Computed values

Crystal & Symmetry & Method & Mean atomic volume [Å^3/atom] \\
\hline
Al$_{3}$InSb$_{2}$As$_{2}$ & Pmm2 & PBE+D3 & 27.8 \\